SH/H-terminated Ge(100)-(2×1) (one of each per dimer, all SH on the same side of the dimer row), Cl atom (in Cl3Hf; bonded to Hf; Cl-Hf 2.30 Å) of the adsorbed product of the step S-H* + HfCl4 → S-HfCl3* + HCl, adsorbed at an areal density of 0.78/nm²
functional: r²SCAN+rVV10
remark: the product may have lower forms
height z (z = 0 at the top heavy atom of the adsorbate-free surface): 2.9 Å

gallium zinc oxide (amorphous, 1 Ga per 1 Zn), hydroxyl's O at interstitial H (charge -1; with two electrons trapped on metals)
functional: LAK on r²SCAN geometries
remark: such values missed their lab check; a learned potential made the glass; some sites may ionize in a larger cell; most sites include a lasting rearrangement of the glass
mean magnitude of the nuclear quadrupole coupling constant C_Q of ¹⁷O over the 6 sites bonded to 2 Zn: 6.19 MHz
mean magnitude of the nuclear quadrupole coupling constant C_Q of ¹⁷O over the 6 sites bonded to 3 Zn: 4.42 MHz